Simulation summary

Be2NiCo in Fm-3m, No. 225 / DFT-LDA / calculated density 6.86 g/cm^3 / DOS at the Fermi level 0.35 per eV per atom
KCr2F7 in Imma / r2SCAN+U / calculated density 3.09 g/cm^3 / E_compound − E_competing phases 62 meV/atom
CdAgMgCa in F-43m, No. 216 / r²SCAN / calculated density 5.18 g/cm^3 / cohesive energy 2.17 eV atom⁻¹ / DOS at the Fermi level 0.48 per eV per atom
Pb2O3 in Pcc2, No. 27 / r²SCAN / calculated density 7.72 g/cm^3 / E_compound − E_competing phases 255 meV/atom / cohesive energy 3.68 eV atom⁻¹; vs measured: Pb2O3 (P21/c): density = 10.05 g/cm³ (298 K)
Na2Se in P4/nmm, No. 129, no spin / GGA-PBE / calculated density 2.75 g/cm^3 / cohesive energy 2.60 eV atom⁻¹; vs measured: Na2Se (C1, Fm-3m): density = 2.625 g/cm³; Na2Se (Fm-3m): cohesive energy = 2.72 eV per atom (heats of formation)
BiVO4 in Cc / GGA-PBE / calculated density 6.41 g/cm^3 / E_compound − E_competing phases 109 meV/atom / cohesive energy 5.27 eV atom⁻¹; vs measured: BiVO4 (pucherite, Pbcn): density = 6.57 g/cm³
In4Au4Rb in I4/m, No. 87 / r2SCAN+rVV10 / calculated density 9.92 g/cm^3 / E_compound − E_competing phases 94 meV/atom / cohesive energy 3.17 eV atom⁻¹ / DOS at the Fermi level 0.27 per eV per atom
WCrCl6 in R-3, No. 148 / r2SCAN+U / calculated density 4.27 g/cm^3 / E_compound − E_competing phases 98 meV/atom
K2NiAs2 in Cmcm / r²SCAN / calculated density 3.40 g/cm^3 / E_compound − E_competing phases 16 meV/atom / cohesive energy 2.94 eV atom⁻¹
Cu3Sr2As4 in P-4m2, No. 115 / r²SCAN / calculated density 6.09 g/cm^3 / E_compound − E_competing phases 13 meV/atom / cohesive energy 3.62 eV atom⁻¹ / DOS at the Fermi level 0.18 per eV per atom
Pd2SbTe in Fm-3m, No. 225 / r²SCAN / calculated density 9.62 g/cm^3 / E_compound − E_competing phases 267 meV/atom / cohesive energy 3.39 eV atom⁻¹ / DOS at the Fermi level 0.22 per eV per atom
Al2Pt3Pd in P21/m, No. 11, no spin / GGA-PBE / calculated density 13.88 g/cm^3 / cohesive energy 5.38 eV atom⁻¹ / DOS at the Fermi level 0.38 per eV per atom
Ta3SI7 in Cm / r2SCAN+rVV10 / calculated density 7.25 g/cm^3 / E_compound − E_competing phases -10 meV/atom / cohesive energy 4.14 eV atom⁻¹
ZrScTlS4 in C2/m, No. 12 / r2SCAN+rVV10 / calculated density 4.71 g/cm^3 / cohesive energy 5.21 eV atom⁻¹
KMn4NCl6 in P-421m / r2SCAN+U / calculated density 2.68 g/cm^3
Mo2ZnN in P-6m2 / r²SCAN / calculated density 8.93 g/cm^3 / cohesive energy 4.57 eV atom⁻¹ / DOS at the Fermi level 0.57 per eV per atom